Ba₅As₂OSe in P4/mmm, on the lattice of Ba5Sb2OSe / HSE / bulk modulus 28 GPa
Ba-Sr-Hg-Sn compound BaSrHgSn in F4̄3m / r²SCAN / bulk modulus 31 GPa
V2FeGa in Ama2 / MACE-MPA-0 (machine-learned potential) / bulk modulus 139 GPa
Pt₂TaSSe₅ in P3m1 / rVV10 / bulk modulus 46 GPa
BaCrPO6 in P312, on the lattice of BaMoPO6 / r²SCAN / bulk modulus 88 GPa
Sc2Rh4Zn2B in I4/mmm / MACE-MPA-0 (machine-learned potential) / bulk modulus 151 GPa
manganese iron boride MnFe₃B₄ in C2/m / MACE-MPA-0 (machine-learned potential) / bulk modulus 218 GPa
silver sodium chloride AgNa₄Cl₅ in Immm / GGA-PBEsol / bulk modulus 30 GPa
Cs2SCl4Br2 in I4/mmm / PET-OMat-S (machine-learned potential) / bulk modulus 11 GPa
Co2PtPd in P4/mmm / LDA / bulk modulus 253 GPa
Cr2P2O7 in P21/c / PET-OMat-S (machine-learned potential) / bulk modulus 81 GPa
ScS4 in P4/mcc / r²SCAN / bulk modulus 53 GPa